Computed values

formula & symmetry & system & method & remark & theoretical electronic band gap [eV] & experimental value \\
\hline
Se2Zr & R-3m & - & r2SCAN & - & 0.57 & Se2Zr (1T, P-3m1): band gap = 1.1 eV \\
ordered Mg0.75Hg0.25S & Cmmm & sheared by +1.8% between the [100] and [010] axes & HISS & - & 1.59 & - \\
Mn2Se4Sn & Cmmm & cell parameters taken from Mn2SnS4 & HSE06 & doubtful & 0.31 & - \\
NbRe2V & Fm-3m & - & HSE06 & - & 0.00 & - \\